DFT results

| Compound | Space group | System | Theory | Remark | Work function φ [eV] | experimental value |
|---|---|---|---|---|---|---|
| CsCl-type ZnRh | - | (1 1 0) face, 18.9 Å film | r2SCAN | - | 4.84 | - |
| Pd$_{2}$Te$_{2}$SeS | - | Br-on-Se substitution (Br$_{Se}$) in a sheet, 1 in 4 | rVV10 | doubtful | 6.13 | - |
| cubic LiO$_{2}$ | #205 | (0 0 1) face, 12.0 Å film | rev-vdW-DF2 | - | 5.34 | - |
| CrTa$_{3}$ | - | slab model of the (110) surface, about 9 Å thick, with W for the outermost Cr | r2SCAN | - | 4.91 | - |
| Mg6Pd2Zn | P-3m1 | (11-20) surface, 6.9 Å film | HSE06 | - | 3.87 | - |
| Ga$_{2}$TeS | - | Ge-on-Ga substitution (Ge$_{Ga}$) (next to 1 Ga, 1 S and 2 Te) in a sheet, 1 in 16 | LDA | doubtful | 4.05 | - |
| Sc$_{2}$O | - | slab model of the (101) surface, about 12 Å thick, with Ga for the outermost Sc | PBEsol | - | 3.42 | - |
| tetragonal Al$_{2}$Nb$_{3}$ | #127 | (1 0 0) face, 7.0 Å film | PBEsol | - | 4.25 | - |
| PdCa$_{3}$Ba | - | slab model of the (10$\bar{1}$0) surface, about 14 Å thick (on the ordered crystal's own axes), with Sr for the outermost Ba | HISS | - | 2.75 | - |
| orthorhombic CrB | #63 | (1 0 0) face, 5.8 Å film | HISS | - | 4.14 | CrB (Cmcm): work function 3.02 eV (extrapolated to 0 K from linear high-temperature dependence) |
| ZrTaSi | P4/nmm | (100) surface, 3.8 Å film | r²SCAN+SOC | - | 3.76 | - |
| orthorhombic Au$_{2}$Nb | #63 | (0 0 1) face, 9.6 Å film | r²SCAN+SOC | doubtful: the cells may differ in a second way, such as a distortion that only some of them made, so their differences needn't come from the stated change | 4.91 | - |
| tetragonal Ga$_{3}$V | #139 | (1 0 0) face, 7.4 Å film | LDA | - | 4.57 | - |
| cubic Mg$_{2}$Ca$_{6}$N | #225 | (1 1 1) face, 5.9 Å film | PBEsol | - | 3.28 | - |
| CuAg$_{5}$ | - | slab model of the (010) surface, about 8 Å thick ({11-20} on the underlying hexagonal axes), with Zn for the outermost Ag | r2SCAN | - | 4.18 | - |
| pyrite PdN$_{2}$ | - | (1 1 0) face, 5.1 Å film | HSE06 | doubtful | 4.90 | - |